The Si recoil in Si2N2O (sinoite-type lattice with c < b < a, bonded to 3 N, 1 O, 200-atom cell at 0 K, recoil direction about 3° from [010] and 31° from a bond to a neighbour, its line 0.9 Å off the N atom 1.5 Å ahead, one trajectory, recoil energy 51.4 eV) was studied in r²SCAN molecular dynamics, where its shortest O-Si interatomic distance in the supercell during the trajectory equals 1.44 angstrom and its shortest Si-Si interatomic distance in the supercell during the trajectory equals 1.99 angstrom.